Computed values

compound & case & functional & restoring force on the iodine atom at t = 23.68 fs [eV/Å] & restoring force on the iodine atom at t = 51.5 fs [eV/Å] & restoring force on the iodine atom at t = 87.27 fs [eV/Å] & restoring force on the iodine atom at t = 131 fs [eV/Å] & restoring force on the iodine atom at t = 178.69 fs [eV/Å] \\
\hline
H-passivated Si(111) (one H per top-layer Si) after substitution of I for H at 7.8 nm⁻² & recoil ejection of I from the surface, single trajectory, topmost I bonded to 1 surface Si atom and given 3.238 eV of kinetic energy along the outward normal, 1.15 nm² supercell, T = 0 K & r2SCAN molecular dynamics & 1.68 & 1.65 & 0.88 & 0.52 & 0.26 \\